Compound & Space group & Functional & Result \\
\hline
monoclinic Y$_{2}$Pt$_{3}$Si & P2$_{1}$/c & r2SCAN & decomposition energy ΔE$_{d}$ (compound minus competing phases) 37 meV per atom; N(E$_{F}$) 0.43 per eV per atom \\
orthorhombic dicobalt nitride & Pnnm & r2SCAN & incompressibility 197 GPa \\
monoclinic SrHo$_{2}$Te$_{4}$ & P2/m & r2SCAN+rVV10 & G 23 GPa; Young's modulus 57 GPa \\
SbCl4F & I4/m & optB86b-vdW & volume 25.4 Å3/atom \\
cubic Mn$_{3}$FeC & Pm$\bar{3}$m & r2SCAN & density 6.36 g/cc; decomposition energy ΔE$_{d}$ (compound minus competing phases) 125 meV per atom; cohesive energy E$_{c}$ 4.33 eV/atom; N(E$_{F}$) 0.68 per eV per atom \\
monoclinic Mg$_{3}$RuO$_{5}$ & Cc & r2SCAN & net spin moment 0.00 μB per atom \\
orthorhombic BaCaGa$_{4}$O$_{8}$ & Imm2 & an optimally tuned hybrid with spin-orbit coupling & calculated VBM–CBM gap 6.00 eV \\
triclinic SrW$_{2}$O$_{7}$ & P$\bar{1}$ & r2SCAN & decomposition energy ΔE$_{d}$ (compound minus competing phases) 31 meV per atom; cohesive energy E$_{c}$ 6.39 eV/atom \\